{"formula": "SrCoNiP2", "sg": "F222", "case": "ordered variant in F222", "xc": "SCAN+rVV10", "remark": "doubtful: it includes the strain energy of another functional's geometry", "relative energy E_rel (reference: I-4m2 ordering) [meV/atom]": 2.193}
{"formula": "CaCoNiSi2", "sg": "Imma", "xc": "DFT (LDA)", "remark": "doubtful: it includes the strain energy of another functional's geometry", "relative energy E_rel (reference: I-4m2 ordering) [meV/atom]": -9.677}
{"formula": "GeSc2S4", "sg": "Cmme", "xc": "MS2", "remark": "doubtful: it includes the strain energy of another functional's geometry", "relative energy E_rel (reference: I-4m2 ordering) [meV/atom]": 7.806}